Computed values

TiTaMoCo (space group F-43m) | MACE-MPA-0 (machine-learned potential) | lowest optical phonon at the zone centre (negative if imaginary): 157.4 cm⁻¹
LaOH (space group F-43m) | HSE06 | calculated smallest direct gap: 5.016 eV
Ni$_4$ZnO$_8$ (space group R-3m) | PBEsol+DMFT | largest lasting moment of a d shell in the paramagnet: 1.794 μB | largest instantaneous moment of a d shell: 1.857 μB
MgCdMn$_4$S$_2$Se$_4$ (space group P1) | r2SCAN (remark: not the ground state) | volume: 25.1 Å³/atom
TiAg2Al5 (space group I4/mmm) | r2SCAN+rVV10 | formation energy: -0.21 eV/atom
SbNSe (space group P2$_1$/c), +2% (001) biaxial strain | rev-vdW-DF2 | longest distance from N to its first shell of neighbours: 1.113 Å | strain normal to the (001) plane: -1.156 %
CuIn$_2$Bi (space group R3m), -1.2% (0001) biaxial strain | r2SCAN-L | density of states within about 0.2 eV of the Fermi level: 0.441 states/eV per atom | mean Fermi velocity: 8.741 10⁵ m/s
Ru6CoAu (space group Pm-3) | LAK | density of states within about 0.2 eV of the Fermi level: 1.000 states/eV per atom | spin polarisation near the Fermi level: -5.99 % | largest spin moment on one atom: 2.251 μB